We ran PBEsol+U on MgMnTi(PO4)3 [Cc] and found that its electronic permittivity is 3.94, its ionic permittivity is 7.13, its refractive index is 1.98, its birefringence is 0.067, its reflectance below the gap is 0.109 and its electronic polarisability is 25.6 Å³ per formula unit.

When rhombohedral CoAl3O6 [R3] is calculated with HSE06, the electronic permittivity is 3.83, the refractive index is 1.96, the birefringence is 0.009, the reflectance below the gap is 0.105 and the electronic polarisability is 9.87 Å³ per formula unit.

We ran HSE06 on orthorhombic SrFe2OS2 [Pmmn] and found that its electronic permittivity is 6.58, its refractive index is 2.57, its birefringence is 0.749, its reflectance below the gap is 0.193 and its electronic polarisability is 17.4 Å³ per formula unit.

When MnFe(PO4)2 [P21/m] is calculated with HSE06, the electronic permittivity is 3.59, the refractive index is 1.90, the birefringence is 0.124, the reflectance below the gap is 0.096 and the electronic polarisability is 15.1 Å³ per formula unit.

We ran HSE06 on tetragonal CsY(BH4)4 [I41/a] and found that its electronic permittivity is 2.34, its refractive index is 1.53, its birefringence is 0.007, its reflectance below the gap is 0.044 and its electronic polarisability is 19.7 Å³ per formula unit.

We ran r²SCAN on olivine Er2ZnS4 and found that its electronic permittivity is 5.50, its ionic permittivity is 7.76, its refractive index is 2.34, its birefringence is 0.016, its reflectance below the gap is 0.162 and its electronic polarisability is 23.4 Å³ per formula unit.

We ran HSE06 on KZn2(BO3)Cl2 [R32] and found that its electronic permittivity is 2.33, its refractive index is 1.53, its birefringence is 0.001, its reflectance below the gap is 0.043 and its electronic polarisability is 13.7 Å³ per formula unit.

When tetragonal HgZnTe2 [P-4m2] is calculated with r2SCAN and r2SCAN+rVV10, the electronic permittivity is 10.4, the ionic permittivity is 5.77, the refractive index is 3.23, the birefringence is 0.033, the reflectance below the gap is 0.278 and the electronic polarisability is 22.6 Å³ per formula unit.

We ran HSE06 on monoclinic SrCrVO5 [C2/c] and found that its electronic permittivity is 4.23, its refractive index is 2.06, its birefringence is 0.137, its reflectance below the gap is 0.119 and its electronic polarisability is 12.7 Å³ per formula unit.

When Y3TaO7 [P-1] is calculated with r²SCAN, the electronic permittivity is 4.22, the ionic permittivity is 21.5, the refractive index is 2.05, the birefringence is 0.063, the reflectance below the gap is 0.119 and the electronic polarisability is 18.0 Å³ per formula unit.

When tetragonal KLiTe [P4/nmm] is calculated with HSE06, the electronic permittivity is 4.15, the refractive index is 2.04, the birefringence is 0.072, the reflectance below the gap is 0.117 and the electronic polarisability is 10.8 Å³ per formula unit.

We ran r2SCAN and r2SCAN+rVV10 on monoclinic CuH10C10P2O2I [C2] and found that its electronic permittivity is 3.52, its ionic permittivity is 0.52, its refractive index is 1.88, its birefringence is 0.279, its reflectance below the gap is 0.093 and its electronic polarisability is 34.3 Å³ per formula unit.

When orthorhombic CuPdO2 [Pmna] is calculated with r2SCAN and HSE06, the electronic permittivity is 6.35, the ionic permittivity is 2.65, the refractive index is 2.52, the birefringence is 0.229, the reflectance below the gap is 0.186 and the electronic polarisability is 7.07 Å³ per formula unit.

We ran r2SCAN+U and HSE06 on triclinic FeVMoO7 [P-1] and found that its electronic permittivity is 4.00, its ionic permittivity is 7.42, its refractive index is 2.00, its birefringence is 0.141, its reflectance below the gap is 0.111 and its electronic polarisability is 17.2 Å³ per formula unit.

When VO2 [P4/ncc] is calculated with r2SCAN+U and PBEsol+U, the electronic permittivity is 7.14, the ionic permittivity is 7.76, the refractive index is 2.67, the birefringence is 0.293, the reflectance below the gap is 0.207 and the electronic polarisability is 5.48 Å³ per formula unit. Measurements on VO2 (P21/c) find an electronic permittivity of 9.7 and a refractive index of 2.51 (at 630 nm).

When monoclinic KV(SO4)2 [C2/m] is calculated with r2SCAN+U and HSE06, the electronic permittivity is 2.59, the ionic permittivity is 4.19, the refractive index is 1.61, the birefringence is 0.103, the reflectance below the gap is 0.055 and the electronic polarisability is 13.7 Å³ per formula unit.